Computed values

[Sc(C2H4NO2)(OH)(H2O)4]+ in water, pentagonal bipyramidal, singlet, ligand bound by 1 amine N and 1 carboxyl O; ligand, in any protonation state: glycinate by B3LYP-D4/C-PCM with 12 explicit outer waters → mean scandium–carboxyl oxygen bond length 2.155 angstrom, mean length of the Sc–N bonds to the ligand's amine donors 2.348 angstrom, Sc–O(H) bond length (avg.) 2.003 angstrom, Sc–water bond distance (avg.) 2.251 angstrom, total number of HBs donated to the outer solvating waters 9, number of hydrogen bonds accepted from outer-sphere water molecules 4